Simulation summary

Crystal; Symmetry; System; Method; Calculated band gap [eV]
TaSe5; Cmcm, No. 63; -0.5% (100) biaxial strain; HSEsol; 0.00